[r²SCAN+rVV10 shifted to the HSE06 gap] boron disulfide (BS2) [P2_1/c]: n_∞ = 2.17, ε_inf = 4.73, optical constant n at 589 nm = 2.28, static electronic birefringence = 0.657, Δn(589 nm) = 0.763, Abbe number = 14
[r²SCAN+rVV10 shifted to the HSE06 gap] RbTlCuBr6 [P1]: n_∞ = 2.05, ε_inf = 4.20, optical constant n at 589 nm = 2.04, static electronic birefringence = 0.191, Δn(589 nm) = 0.824, direct absorption edge (α = 1 μm⁻¹) = 2.03 eV